DFT results

## Ba-Zn-Bi compound Ba2ZnBi2 (space group #72)
r2SCAN+rVV10 results
Zn NQCC (absolute value): 1.93 MHz
highest nuclear quadrupole resonance frequency of zinc: 0.572 MHz
zz component of the Bi electric-field-gradient tensor in its principal axis system: -35.7 ×10²¹ V/m²
Bi-site field-gradient asymmetry parameter: 0.19
Bi NQCC (absolute value): 364 MHz
highest nuclear quadrupole resonance frequency of bismuth: 60.5 MHz

## Cl7FeTe (space group #1)
r2SCAN+U+rVV10 shifted to the HSE06 gap results
optical absorption edge at 1 μm⁻¹ (direct transitions only): 3.34 eV
calculated absorption edge offset above Eg: 0.05 eV
optical absorption edge at 10 μm⁻¹ (direct transitions only): 3.54 eV
absorption coefficient at 589 nm from direct transitions: 0.00 per μm
theoretical maximum power conversion efficiency of a 0.5 μm thick solar cell from direct absorption: 2.0 %

## N3STi4 (space group #194)
r2SCAN results
mean atomic volume: 11 Å^3/atom

## Y4InGe3 (space group Pmm2)
r2SCAN results
intraband plasma frequency: 3.42 eV
rms electron group velocity at EF: 4.58 ×10⁵ m/s
bulk resistivity × electron mean free path: 19.7 ×10⁻¹⁶ Ω m²
ħω_p,min: 1.90 eV
max. plasma freq.: 5.02 eV
ρ × λ (best axis): 8.99 ×10⁻¹⁶ Ω m²